We ran HSE06 ΔSCF on r2SCAN+rVV10 geometries on a surface Zr atom (bonded to 6 O, and to N of the adsorbate; 0.8 Å below the adsorbate-free surface's top heavy atom) beside the adsorbed product of the step SiMe3(NMe2) → SiMe3* + NMe2* on clean monoclinic ZrO2(-111) surface (surface coverage 0.75 nm⁻²) (remark: its lab check passed, but had no case like this; the product may have lower forms; less sure for a transition metal in a compound) and found that its Zr 3d5/2 binding energy shift relative to the substrate peak is 0.21 eV. When a Zr atom (in a molecule with no bond to the surface; bonded to 4 N) of intact adsorbed Zr(NMe2)4 on am-SiO2 with a surface concentration of 4.1 Si-CH3 moieties per nm² (surface coverage 0.69 nm⁻²) is calculated with PBEsol ΔSCF on r2SCAN+rVV10 geometries (remark: not checked against measurements; one small patch, and a learned potential made the glass; less sure for a transition metal in a compound), the core-level Zr 3d5/2 binding-energy shift (relative to Zr bonded to 4 N in gaseous Zr(NMe2)4) is -0.70 eV.